| formula | space group | method | result |
|---|---|---|---|
| ZrIrCu4 | F-43m, #216 | r2SCAN meta-GGA | Zr 4d partial density of states at the Fermi level per eV per Zr atom 1.52; Ir 5d partial density of states at the Fermi level per eV per Ir atom 0.68; Cu 3d partial density of states at the Fermi level per eV per Cu atom 0.29 |
| Pd2ZnAl6 | C2/m, #12 | r2SCAN meta-GGA | Pd 4d partial density of states at the Fermi level per eV per Pd atom 0.18; Zn 3d partial density of states at the Fermi level per eV per Zn atom 0.015; Al 3p partial density of states at the Fermi level per eV per Al atom 0.20 |
| BaMg | Imma | r2SCAN meta-GGA | Ba 5d partial density of states at the Fermi level per eV per Ba atom 1.42 |
| ScW2Fe9 | R-3m | r2SCAN meta-GGA | Sc 3d partial density of states at the Fermi level per eV per Sc atom 0.20; W 5d partial density of states at the Fermi level per eV per W atom 0.96; Fe 3d partial density of states at the Fermi level per eV per Fe atom 0.39 |
| K2Ir3O9 | I23, #197 | r2SCAN meta-GGA | Ir 5d partial density of states at the Fermi level per eV per Ir atom 0.54; O 2p partial density of states at the Fermi level per eV per O atom 0.17 |
| Cs3CaV2O8 | C2/m, #12 | r2SCAN meta-GGA | Ca 3d partial density of states at the Fermi level per eV per Ca atom 0.019; V 3d partial density of states at the Fermi level per eV per V atom 0.010; O 2p partial density of states at the Fermi level per eV per O atom 0.74 |
| Zr2Pd4Zn3 | C2/m, #12 | r2SCAN meta-GGA | Zr 4d partial density of states at the Fermi level per eV per Zr atom 0.74; Pd 4d partial density of states at the Fermi level per eV per Pd atom 0.15; Zn 3d partial density of states at the Fermi level per eV per Zn atom 0.008 |
| Ta2WRh | P4/mmm, #123 | r2SCAN meta-GGA | Ta 5d partial density of states at the Fermi level per eV per Ta atom 0.61; W 5d partial density of states at the Fermi level per eV per W atom 0.33; Rh 4d partial density of states at the Fermi level per eV per Rh atom 0.62 |